DFT results

We ran r2SCAN+rVV10 on Cu2O7Se2 (#32) and found that its nearest atom-pair distance across the interlayer gap is 2.70 Å.
We ran r2SCAN with HSE06 band edges on Mg on Al's site in Al3O3N (R-3m) (site 3a at 0 0 0, in the growth that favours it most) (remark: further charges may be stable) and found that its defect formation energy at mid-gap is 0.25 eV.